bare Ir(111), surface Ir atom (bonded to 9 Ir, and to C and Co of the adsorbate; 0.2 Å above the adsorbate-free surface's top heavy atom) beside intact adsorbed CoCp2, coverage 0.98 per nm²; RPBE ΔSCF on r²SCAN+rVV10 geometries (remark: its lab check passed, but had no case like this; partly dissociated, with a bond stretched by over 18%); Ir 4f7/2 BE (vs. E_F, one-point calibration to experiment): 60.53 eV; XPS chemical shift of Ir 4f7/2 from the substrate component: -0.27 eV